{"formula": "Sc8GeSe4S3", "sg": "R-3m", "xc": "r²SCAN", "abs. cross section per particle volume (small sphere in water, 400–700 nm) [μm²/μm³]": 25, "abs. cross section per particle volume (small sphere in water, 700–1350 nm) [μm²/μm³]": 15}
{"formula": "Sc3Pd12Ga", "sg": "P4/mmm", "xc": "r²SCAN", "abs. cross section per particle volume (small sphere in water, 400–700 nm) [μm²/μm³]": 9.7, "abs. cross section per particle volume (small sphere in water, 700–1350 nm) [μm²/μm³]": 5.6}
{"formula": "PaIrAl5", "sg": "P4/mmm", "xc": "r²SCAN", "abs. cross section per particle volume (small sphere in water, 400–700 nm) [μm²/μm³]": 17, "abs. cross section per particle volume (small sphere in water, 700–1350 nm) [μm²/μm³]": 5.0}
{"formula": "Mg5Zn24", "sg": "I-43m", "xc": "r²SCAN", "abs. cross section per particle volume (small sphere in water, 400–700 nm) [μm²/μm³]": 6.3, "abs. cross section per particle volume (small sphere in water, 700–1350 nm) [μm²/μm³]": 1.7}
{"formula": "Sr2Ga5Ge3", "sg": "P-4m2", "xc": "r²SCAN", "abs. cross section per particle volume (small sphere in water, 400–700 nm) [μm²/μm³]": 10, "abs. cross section per particle volume (small sphere in water, 700–1350 nm) [μm²/μm³]": 3.3}
{"formula": "Sr2NiSi2", "sg": "C2/m", "xc": "r²SCAN", "abs. cross section per particle volume (small sphere in water, 400–700 nm) [μm²/μm³]": 21, "abs. cross section per particle volume (small sphere in water, 700–1350 nm) [μm²/μm³]": 9.4}
{"formula": "Hf3Cu2Al7", "sg": "R-3m", "xc": "r²SCAN", "abs. cross section per particle volume (small sphere in water, 400–700 nm) [μm²/μm³]": 11, "abs. cross section per particle volume (small sphere in water, 700–1350 nm) [μm²/μm³]": 3.6}
{"formula": "LaAgZnGa2", "sg": "I-4m2", "xc": "r²SCAN", "abs. cross section per particle volume (small sphere in water, 400–700 nm) [μm²/μm³]": 17, "abs. cross section per particle volume (small sphere in water, 700–1350 nm) [μm²/μm³]": 7.1}
{"formula": "La3Pt2Sn3", "sg": "Cmcm", "xc": "r²SCAN", "abs. cross section per particle volume (small sphere in water, 400–700 nm) [μm²/μm³]": 15, "abs. cross section per particle volume (small sphere in water, 700–1350 nm) [μm²/μm³]": 5.4}
{"formula": "Ca3MnAl3Si2", "sg": "P-62m", "xc": "r²SCAN", "abs. cross section per particle volume (small sphere in water, 400–700 nm) [μm²/μm³]": 13, "abs. cross section per particle volume (small sphere in water, 700–1350 nm) [μm²/μm³]": 4.8}
{"formula": "NiIr2Te4", "sg": "Fd-3m", "xc": "r²SCAN", "abs. cross section per particle volume (small sphere in water, 400–700 nm) [μm²/μm³]": 13, "abs. cross section per particle volume (small sphere in water, 700–1350 nm) [μm²/μm³]": 7.6}
{"formula": "Zn13Al3", "sg": "Amm2", "xc": "r²SCAN", "abs. cross section per particle volume (small sphere in water, 400–700 nm) [μm²/μm³]": 3.6, "abs. cross section per particle volume (small sphere in water, 700–1350 nm) [μm²/μm³]": 1.6}
{"formula": "LaZn2Ga2", "sg": "I4/mmm", "xc": "r²SCAN", "abs. cross section per particle volume (small sphere in water, 400–700 nm) [μm²/μm³]": 13, "abs. cross section per particle volume (small sphere in water, 700–1350 nm) [μm²/μm³]": 5.2}
{"formula": "NbV2Au2", "sg": "I4/mmm", "xc": "r²SCAN", "abs. cross section per particle volume (small sphere in water, 400–700 nm) [μm²/μm³]": 11, "abs. cross section per particle volume (small sphere in water, 700–1350 nm) [μm²/μm³]": 3.9}
{"formula": "Mn7C3", "sg": "Pnma", "xc": "r²SCAN", "abs. cross section per particle volume (small sphere in water, 400–700 nm) [μm²/μm³]": 12, "abs. cross section per particle volume (small sphere in water, 700–1350 nm) [μm²/μm³]": 4.7}
{"formula": "Sn2TeSe", "sg": "R3m", "xc": "r2SCAN+rVV10", "abs. cross section per particle volume (small sphere in water, 400–700 nm) [μm²/μm³]": 8.0, "abs. cross section per particle volume (small sphere in water, 700–1350 nm) [μm²/μm³]": 2.2}